Formula & Symmetry & Theory & Total magnetic moment per atom [μ_B/atom] \\
\hline
monoclinic LiSc(OCN)2(OH)2 & Cm & HSE06 hybrid DFT & 0.00 \\